According to DFT (r2SCAN), Ti4VIr3 (No. 47) has an average Bader volume per Ti atom of 9.6 Å3, an average Bader volume per V atom of 13.9 Å3 and an average Bader volume per Ir atom of 21.8 Å3.